crystal	symmetry	case	method	remark	result	measured
LiCl (lithium chloride)	Immm, No. 71	at a (110) biaxial strain of -2%	HSE06@PBE	-	calculated widest gap near the Fermi level 7.894 eV; calculated gap between filled and empty levels 7.894 eV	unstrained LiCl (NaCl structure, Fm-3m): band gap 9.5 eV (approximate value)
AlInGa₂P₃As	Pm, No. 6	neutral missing Ga atom (next to 4 P), 32-site supercell	r2SCAN	doubtful	calculated widest gap near the Fermi level 1.451 eV	-
HfZrTi₂O₈	Pmm2, No. 25	neutral native Zr interstitial, 24-site supercell	PBE	-	calculated widest gap near the Fermi level 2.137 eV; calculated gap between filled and empty levels 0.000 eV	-
SbSeI	Pnma	S substituting for Se, 1 in 8	optB88-vdW	-	calculated widest gap near the Fermi level 1.320 eV; calculated gap between filled and empty levels 1.320 eV	undoped SbSeI (Pnma): band gap 1.7 eV (single crystal, indirect)
LiF2H	R-3m	Cd substituting for Li, 1 in 16	PBE	-	calculated widest gap near the Fermi level 4.823 eV; calculated gap between filled and empty levels 0.398 eV	-
NaAg3Li4S4	P-43m	Pb substituting for Li (site 1 of 2), 25% Pb	PBE+D3	-	calculated widest gap near the Fermi level 1.162 eV; calculated gap between filled and empty levels 0.000 eV	-
β-lithium phosphate	Pmn2₁, No. 31	-	PBEsol	-	calculated widest gap near the Fermi level 5.952 eV; calculated gap between filled and empty levels 5.952 eV	Li3PO4 (γ, Pnma): band gap 8.0 eV (single crystal)
LiNO₃ (lithium nitrate)	R3̄c, No. 167	-	HSE06@PBE	-	calculated widest gap near the Fermi level 5.308 eV; calculated gap between filled and empty levels 5.308 eV	-